Simulation summary

Compound	Functional	Remark	Heat of reaction at 298 K (ΔH) [eV]
the reaction MoCl5(g) + 39/4 SiH2I2(g) → MoSi2(s) + 5/4 SiCl4(g) + 13/2 SiHI3(g) + 13/2 H2(g)	ωB97M(2) with measured sublimation enthalpies and rev-vdW-DF2's formation energy of the solid	the same calculation in ωB97M-V missed its lab check	-6.39